Computed values

ordered Cd0.75Hg0.25S0.5Te0.5 (11-20) (space group P3m1), thickness t = 8.7 Å; DFT (r2SCAN); valence band maximum below the vacuum level: 5.67 eV
Ti2Nb4N3 (space group Cm), substitutional tungsten impurity at the niobium site (site 3 of 3), sublattice concentration 1/12; DFT (r2SCAN); DOS near E_F (about ±0.4 eV): 0.371 states/eV per atom